1. OsNbLiSi (space group F-43m): r2SCAN meta-GGA enthalpy of formation -0.54 eV per atom
2. InNb4SiC2 (space group P-6m2): BEEF-vdW enthalpy of formation -0.51 eV per atom